harmonic transition-state theory on RPBE//rev-vdW-DF2 predicts that CHCHCHCCH* → CHCHCCH* + CH* on the Si-terminated (10-11) surface of hexagonal MoSi2 has a log10(k1/s⁻¹), forward step, T = 200 °C of -2.1, a log10(k1/s⁻¹), forward step, T = 300 °C of 0.6, a log10(k1/s⁻¹), forward step, T = 400 °C of 2.5 and a log10 of the reverse reaction rate per site in s⁻¹ at unit coverages and 300 °C of -1.6.
r2SCAN ΔSCF on r2SCAN+rVV10 geometries predicts that an Al atom (bonded to H and 2 C, and to O of the surface) of intact adsorbed AlHMe2 on Si(100)-(2×1) with one OH and one H coadsorbed on each dimer in a non-alternating arrangement along the row (adsorption density 0.85 nm⁻²) (remark: not checked against measurements) has a core-level Al 2p3/2 binding-energy shift (relative to Al bonded to H and 2 C in gaseous AlHMe2) of -2.68 eV, an initial-state part of the Al 2p3/2 shift (relative to Al bonded to H and 2 C in gaseous AlHMe2) of -1.00 eV and a final-state (screening) part of the Al 2p3/2 shift (relative to Al bonded to H and 2 C in gaseous AlHMe2) of -1.68 eV.
CCSD(T)//ωB97X-D3(BJ) predicts that the gas-phase dissociative electron attachment e⁻ + Sb(vinyl) → Sb + C2H3⁻ (remark: not checked against measurements) has a thermodynamic threshold energy at 0 K of 1.71 eV.
optB88-vdW//r2SCAN+rVV10 predicts that MoOF4 adsorbed on amorphous MoO3 with 4.1 OH/nm² (model of the native oxide on Mo) (slab cell with a surface area of 1.46 nm²) (remark: not checked against measurements; one patch of a glass that a learned potential made) has a ΔE_ads for the molecularly adsorbed state (negative = stable) of -1.00 eV.
r2SCAN+rVV10 predicts that a shorted capacitor of wurtzite GaN (0001) between N-ended WN(0001) electrodes (8 cation planes thick, NiAs-type WN strained to fit the film, abrupt single-domain model) (remark: not checked against measurements) has a bulk value of the average out-of-plane cation–anion polar shift of 0.64 Å.
transition-state theory on HSE06-D3(BJ)//r2SCAN+rVV10 predicts that butanethiol adsorbed on α-cristobalite SiO2(101) with 4.9 OCH3 per nm² (1.63 nm² cell, gas at 10 Pa) (remark: not checked against measurements) has a log10 θ_mol,eq (fractional, non-reactive) at 250 °C of -8.9.
r²SCAN predicts that interstitial F at the coherent interface of C54 TiSi2(001) with O-terminated α-quartz SiO2(0001) (most stable site, one solute atom per 0.59 nm², matched at 1:1 surface cells, rotated by 0.1°, SiO2 strained by -2.9% and -3.4%, with a the shortest axis and c the longest) (remark: an idealized interface, with no sites tried inside the SiO2) has a minimum F-Si distance from the solute of 1.66 Å, a Bader charge of the F solute of -0.91 e and a Voronoi volume of the F solute of 16.5 Å^3.
transition-state theory on r2SCAN+rVV10 gives one Ne atom in Si32C16O48H32 supercell representing OSG (SiCOH) with one CH2 bridge per three oxygen bridges (remark: not checked against measurements; the glass is a bond-switching model; uncertain by an order of magnitude or more; a real film may be far more permeable) a decadic logarithm of the gas permeability coefficient in mol/(m s Pa), low-concentration limit, 25 °C, median of 5 model cells of -16.4, a decadic logarithm of the gas permeability coefficient in mol/(m s Pa), low-concentration limit, 200 °C, median of 5 model cells of -15.2 and a decadic logarithm of the gas permeability coefficient in mol/(m s Pa), low-concentration limit, 400 °C, median of 5 model cells of -14.6.